Calculated properties

Task: estimate the HSE06 with r2SCAN's spin-orbit shift result for the WSi2N4/Bi2Te2Se vdW heterojunction.
Answer: computed band gap of WSi2N4 2.73 eV

Q: What does r2SCAN+rVV10 with HSE06 band edges give for the monoclinic AlGa3N4(010) [wurtzite (11-20)]/columbite MgNb2O6(100) heterointerface?
A: The valence band offset E_v(AlGa3N4) − E_v(MgNb2O6) is 1.84 eV and the conduction band offset E_c(AlGa3N4) − E_c(MgNb2O6) is 0.389 eV.

Q: What does r2SCAN+rVV10 give for cubic ScPt3(111)/hexagonal CuS(0001)?
A: The work of separation (WoS) is 2.00 J/m^2 and the shortest interatomic distance across the interface is 2.31 Å.

Q: What does r2SCAN+rVV10 give for a film of Au(001) on WC-terminated ζ-Fe2N-type W2C(110)?
A: The interfacial cleavage energy is 2.87 J/m^2, the adhesion energy W_ad (capped at twice the metal's surface energy) is 2.79 J/m^2, the Young–Dupré contact angle is 0 deg and the interlayer distance at the interface is 1.61 Å.

Task: estimate the r2SCAN+rVV10 result for fcc Ag(100)/tetragonal BaMoO4(001).
Answer: shortest interatomic distance across the interface 2.48 Å and interface dipole barrier 0.733 eV

Task: estimate the r2SCAN+rVV10 result for pyrite-type PdAs2(100)/tetragonal BaO2(001).
Answer: shortest interatomic distance across the interface 2.93 Å and interface dipole barrier 0.922 eV

Task: estimate the r2SCAN+rVV10 with HSE06 band edges result for the hexagonal Al5C3N(0001)/zircon-type ZrSiO4(100) heterointerface.
Answer: valence band offset E_v(Al5C3N) − E_v(ZrSiO4) 4.20 eV and conduction band offset E_c(Al5C3N) − E_c(ZrSiO4) 0.00820 eV

Task: estimate the r2SCAN+rVV10 with HSE06 band edges result for a C15 NdMg2(110)/orthorhombic K2PtS2(011) Schottky contact (remark: this method failed a lab check: a barrier's change between two metals on one substrate; 4f levels left out).
Answer: electron Schottky barrier 0.438 eV and hole Schottky barrier 1.97 eV

Q: What does HSE06+SOC give for CdSe/ZnTe on ZnTe(110)?
A: The conduction band offset E_c(ZnTe) − E_c(CdSe) is 1.37 eV, the valence band offset E_v(CdSe) − E_v(ZnTe) is -0.760 eV, the computed band gap of CdSe is 1.38 eV and the computed band gap of ZnTe is 1.99 eV.
In the lab, the interface of ZnTe with CdSe shows a conduction band offset of 1.35 eV (ZnTe's edge is the higher, film) and a valence band offset of 0.7 eV (ZnTe's edge is the higher, derived from conduction offset and gaps).

Task: estimate the r2SCAN+rVV10 result for fcc Cu(100)/tetragonal Ca4Sb2O(001).
Answer: shortest interatomic distance across the interface 2.65 Å and interface dipole barrier 1.69 eV

Task: estimate the r2SCAN+rVV10 result for orthorhombic BaZnF4(010)/cubic KZnF3(110).
Answer: work of separation (WoS) 0.653 J/m^2, shortest interatomic distance across the interface 2.60 Å and interface dipole barrier -0.115 eV

Task: estimate the r2SCAN+rVV10 result for orthorhombic PtGe2(110)/cubic Nb3Sn(110).
Answer: work of separation (WoS) 4.38 J/m^2, shortest interatomic distance across the interface 2.54 Å and contact potential difference (CPD) 0.860 eV

Q: What does HSE06 with r2SCAN's spin-orbit shift give for the Mo0.25W0.75Se2/ZrSe2 vdW heterojunction?
A: The computed band gap of ZrSe2 is 1.08 eV and the computed band gap of Mo0.25W0.75Se2 is 1.74 eV.

Q: What does r2SCAN with hybrid band edges give for the Ti0.7Mg0.3O1.7/4H-SiC insulator-semiconductor interface (remark: a learned potential made the glass)?
A: The hole injection barrier is 2.06 eV.

Q: What does r²SCAN give for ZrNb7 [R-3m, No. 166]?
A: The ΔE_f is 0.04 eV per atom.

Q: What does r2SCAN+rVV10 give for a film of Rh(001) on TiO2(101) (rutile type)?
A: The interlayer distance at the interface is 1.57 Å.